When an O atom (of a hydroxyl; neighbours Ga at 1.94 Å (which has 4 O), Zn at 2.08 Å (4 O), Zn at 2.11 Å (4 O); H at 0.986 Å; 0.99 Å from the defect) at interstitial H (charge +1; as a hydroxyl; nearest metals Zn at 2.5 Å, Ga at 2.5 Å, Zn at 2.5 Å, Ga at 2.7 Å and Zn at 3.0 Å) in a-InGaZnO4 at a low density of 5.53 g/cm³ (broadened by 1 eV, energy scale aligned to the experimental peak of ZnO) is calculated with r2SCAN with half a core hole (remark: such values missed their lab check; a learned potential made the glass), the onset of the O K-edge absorption (where the cross-section reaches 0.25 Mb) is 534.65 eV, the centroid of the O K-edge absorption (over 528 to 548 eV) is 540.18 eV and the peak energy of the O K-edge absorption (the only peak) is 539.2 eV.
We ran r2SCAN with a full core hole on an O atom (neighbours Ga at 1.86 Å (which has 4 O), Ga at 1.89 Å (4 O), Ga at 1.98 Å (4 O); 1.81 Å from the defect) at an O vacancy (charge +2; the missing O was bonded to 3 Ga; nearest metals Ga at 1.8 Å, Ga at 2.4 Å, Ga at 2.6 Å, Ga at 2.9 Å and Ga at 3.3 Å) in amorphous Ga-Zn oxide (Ga:Zn = 5:1) (1 eV broadening, energy scale calibrated to ZnO's measured peak) (remark: such values missed their lab check; a learned potential made the glass; includes a lasting rearrangement of the glass) and found that its onset of the O K-edge absorption (where the cross-section reaches 0.25 Mb) is 532.84 eV, its centroid of the O K-edge absorption (over 528 to 548 eV) is 538.68 eV, its peak energy of the O K-edge absorption (1st of 2 peaks) is 534.1 eV and its peak energy of the O K-edge absorption (2nd of 2 peaks) is 544.6 eV.